r2SCAN predicts that monoclinic Ni$_{3}$Cu$_{4}$Zn [C2/m] has a largest spin moment within a sphere of 0.39 μB. r2SCAN predicts that LaGaAl3 [I4mm] has a field gradient Vzz (La) of 4.24 ×10²¹ V/m², a field gradient's asymmetry (La) of 0.00, a quadrupole coupling size (La) of 21.1 MHz, a highest NQR line (La) of 4.52 MHz, a field gradient Vzz (Ga) of 1.41 ×10²¹ V/m² and a field gradient's asymmetry (Ga) of 0.00. r2SCAN+rVV10 predicts that Ni(ClO4)2 [R-3] has a mean Bader basin volume (Ni) of 8.7 Å³, a mean Bader basin volume (Cl) of 5.4 Å³ and a mean Bader basin volume (O) of 13.8 Å³. r2SCAN predicts that orthorhombic LaAu$_{10}$Zn$_{2}$ [Fmmm] has an electrons per atom (filled shells, Zn 3d) of 10 and a band centre from the Fermi level (filled shells, Zn 3d) of -7.80 eV. r2SCAN+U predicts that monoclinic Ag$_{5}$Mn$_{2}$F$_{12}$ [C2/m] has a mean electron mass of 3.50 electron masses. r2SCAN+rVV10 gives tetragonal La$_{4}$InSb$_{2}$ [I$\bar{4}$2d] a mean Bader charge (La) of 1.31 e, a mean Bader charge (In) of -1.78 e and a mean Bader charge (Sb) of -1.73 e. r2SCAN gives rhombohedral NaCuF$_{2}$ [R$\bar{3}$m] an electrons per atom (filled shells, Cu 3d) of 9.6, a band centre from the valence band top (filled shells, Cu 3d) of -1.03 eV, an electrons per atom (filled shells, F 2p) of 5.8 and a band centre from the valence band top (filled shells, F 2p) of -4.98 eV. r2SCAN+rVV10 gives Li3ScPu2Te6 [C2/m] a mean electron mass of 18.00 electron masses. r2SCAN predicts that monoclinic CaGeSiO$_{5}$ [C2/c] has a gap slope with pressure of 71.2 meV/GPa, a computed gap slope with log volume of -10.8 eV, a computed least direct gap slope with log volume of -10.2 eV and a hydrostatic bulk modulus of 152 GPa. r2SCAN shifted to the HSE06 gap predicts that tetragonal Cs$_{2}$AmF$_{8}$ [I4/mmm] has a computed onset above band gap of 0.16 eV, an onset of direct absorption at 10 per μm of 2.83 eV, a direct absorption at 589 nm of 0.00 per μm and an efficiency of an ideal solar cell 0.5 μm thick by direct absorption of 8.1 %. r2SCAN+rVV10 predicts that monoclinic Ba$_{2}$EuCl$_{7}$ [P2$_{1}$/c] has a gap slope with pressure of 7.2 meV/GPa, a computed gap slope with log volume of -0.23 eV, a computed least direct gap slope with log volume of -0.32 eV, a log moment slope with log volume of 0.05 and a hydrostatic bulk modulus of 32.6 GPa. HSE06 gives monoclinic AgPdBr$_{5}$ [C2/c] a computed least direct gap of 0.37 eV. r2SCAN shifted to the HSE06 gap gives monoclinic CuCrHfS$_{4}$ [Cm] a refractive index at long wavelengths of 2.93, an electronic permittivity of 8.57, a refractive index at 589 nm of 3.83, a birefringence at long wavelengths of 0.195, a birefringence at 589 nm of 0.781 and an onset of direct absorption at 1 per μm of 2.04 eV. r2SCAN+U predicts that MnSb2O6Te [C2/c] has a Curie Weiss temperature of -14 K. r2SCAN predicts that orthorhombic SmCrS$_{3}$ [Pnma] has an elastic constant (C11) of 125 GPa, an elastic constant (C12) of 59.9 GPa, an elastic constant (C13) of 77.1 GPa, an elastic constant (C22) of 186 GPa, an elastic constant (C23) of 52.2 GPa and an elastic constant (C33) of 179 GPa. r2SCAN+rVV10 predicts that tetragonal Cs$_{2}$CaBr$_{4}$ [I4/mmm] has an energy of formation of -2.19 eV per atom. r2SCAN gives hexagonal Sc$_{3}$IrAl$_{3}$Ge$_{2}$ [P$\bar{6}$2m] a mean Bader charge (Sc) of 1.54 e, a mean Bader charge (Ir) of -4.57 e, a mean Bader charge (Al) of 1.63 e and a mean Bader charge (Ge) of -2.47 e. r2SCAN predicts that cubic barium silicide [P4$_{3}$32] has an energy above hull of 21 meV/atom, a cohesive energy of 4.23 eV/atom and a density of 4.20 g/cm³. Experiment gives BaSi2 (orthorhombic BaSi2 type, Pnma) a density of 3.54 g/cm³. r2SCAN+rVV10 gives MnTaTe4 [P-3m1] a colour CIELAB (L*) of 69, a colour CIELAB (a*) of -2, a colour CIELAB (b*) of 9 and a colour CIELAB (C*) of 9. r2SCAN shifted to the HSE06 gap gives monoclinic BaV$_{2}$TeO$_{8}$ [P2$_{1}$/c] a refractive index at 589 nm (at 6° from c) of 2.05, a refractive index at 589 nm (along b) of 2.15 and a refractive index at 589 nm (nearly perpendicular to the bc plane) of 2.18. r2SCAN predicts that hexagonal Y$_{3}$Mg$_{3}$PtCuAl [P$\bar{6}$] has a states at Fermi level with spin-orbit coupling of 0.68 per eV per atom and a cohesive energy with spin-orbit coupling of 3.86 eV/atom. r2SCAN gives tetragonal Fr$_{2}$HgF$_{4}$ [I4/mmm] a nearest neighbours (Hg–F) of 2.23 Å and a nearest neighbours (Fr–F) of 3.05 Å. r2SCAN predicts that Mn2Pd3 [I4/mmm] has a mean Bader charge (Mn) of 0.82 e and a mean Bader charge (Pd) of -0.55 e. r2SCAN predicts that orthorhombic TmAsS [Pnma] has an interband ε2 (0.5 eV) of 32, an interband ε2 (0.75 eV) of 38, an interband ε2 (1 eV) of 27, an interband ε2 (1.25 eV) of 27, an interband ε2 (1.5 eV) of 31 and an interband ε2 (2 eV) of 12. r2SCAN predicts that SrCaAu4Sn2 [R-3m] has an elastic constant (C11) of 99.3 GPa, an elastic constant (C12) of 53.5 GPa, an elastic constant (C13) of 51.8 GPa, an elastic constant (C33) of 42.5 GPa, an elastic constant (C44) of 18.9 GPa and an elastic constant (C14) of -11.4 GPa. r2SCAN gives trigonal RbMnOsO$_{6}$ [P312] a mean Bader basin volume (Rb) of 27.1 Å³, a mean Bader basin volume (Mn) of 6.7 Å³, a mean Bader basin volume (Os) of 9.8 Å³ and a mean Bader basin volume (O) of 14.9 Å³. r2SCAN predicts that Rb2Ca2Si3O9 [Pc] has a hole mass (at 4° from a) of 15 m_e. r2SCAN+rVV10 predicts that triclinic C$_{18}$H$_{20}$MnN$_{4}$O$_{6}$S$_{2}$ [P$\bar{1}$] has a mean Bader basin volume (N) of 14.8 Å³, a mean Bader basin volume (H) of 5.1 Å³, a mean Bader basin volume (Mn) of 9.7 Å³, a mean Bader basin volume (C) of 9.2 Å³, a mean Bader basin volume (O) of 16.9 Å³ and a mean Bader basin volume (S) of 31.8 Å³. r2SCAN gives DyK3O7Si2 [P6_3/mcm] an electrons per atom (filled shells, K 3p) of 6.0, a band centre from the valence band top (filled shells, K 3p) of -12.02 eV, an electrons per atom (filled shells, Dy 5d) of 1.3, a band centre from the valence band top (filled shells, Dy 5d) of -2.72 eV, an electrons per atom (filled shells, Si 3p) of 0.9 and a band centre from the valence band top (filled shells, Si 3p) of -3.68 eV. r2SCAN gives cubic LaYRhPd [F$\bar{4}$3m] a volume of 22.3 Å³ per atom. r2SCAN shifted to the HSE06 gap gives rhombohedral Na$_{3}$Sc$_{3}$SnO$_{8}$ [R$\bar{3}$m] an onset of direct absorption at 1 per μm of 5.21 eV, a computed onset above band gap of 0.17 eV, an onset of direct absorption at 10 per μm of 6.29 eV, a direct absorption at 589 nm of 0.00 per μm and an efficiency of an ideal solar cell 0.5 μm thick by direct absorption of 0.0 %. r2SCAN gives rhombohedral SrRu$_{2}$IrGa$_{4}$ [R$\bar{3}$m] a resistivity times mean free path along worst axis of 203 ×10⁻¹⁶ Ω m².